Within rev-vdW-DF2, the band of the umbrella of GeH3 bonded to Ge (one mode per cell) at the reacting site after the step GeH4(g) → GeH3* + H* (at the two atoms of one dimer (bare Ge and bare Ge)) on H/Si(001)-(2×1) (fully covered apart from the reacting sites) (2.4 nm² cell) (remark: not checked against measurements; the product may have lower forms) is found to have an IR intensity per cell with the field normal to the surface of 110 km/mol.

The band of the scissor of CH2 bonded to C and N (mixed with the antisymmetric deformation of CH3 bonded to N; the higher in wavenumber of 2 such; one mode per cell) at the reacting site before the step O-H* + O-Hf(NEtMe)3* → (O)2Hf(NEtMe)2* + HNEtMe (earlier: Hf(NEtMe)4 binds at O-H and loses NEtMe as HNEtMe) on amorphous SiO2 with 4.1 OH per nm² (1.5 nm² cell) was studied in r²SCAN+rVV10 (remark: not checked against measurements; one small patch, and a learned potential made the glass), where its IR intensity per cell with the field normal to the surface equals 0.2 km/mol.